Task: estimate the r²SCAN result for an In atom (bonded to 6 O; 3.26 Å from the defect) at interstitial H (charge -1; as a hydroxyl; nearest metals Ga at 2.3 Å, In at 2.8 Å, In at 2.9 Å, In at 3.2 Å and In at 3.3 Å) in amorphous InGaZnO4 (a-InGaZnO4) (remark: such values missed their lab check, which had only other elements; a learned potential made the glass; it may ionize in a larger cell; metals trap two of the electrons, and in HSE06 such forms are almost never as stable as charge +1).
Answer: quadrupole coupling C_Q of ¹¹⁵In -143 MHz and field-gradient asymmetry η 0.81

Task: estimate the HSE06 on r²SCAN geometries result for an In atom (bonded to 6 O; 3.88 Å from the defect) at an O vacancy (charge 0; the missing O was bonded to 2 In and 2 Ga; nearest metals In at 1.9 Å, Ga at 2.2 Å, In at 2.3 Å, Ga at 2.4 Å and In at 2.9 Å) in amorphous phase of In-Ga-Zn-O with 3:2:1 cation stoichiometry (remark: such values missed their lab check, which had only other elements; a learned potential made the glass; the sign means little, as η is near 1).
Answer: quadrupole coupling C_Q of ¹¹⁵In 323 MHz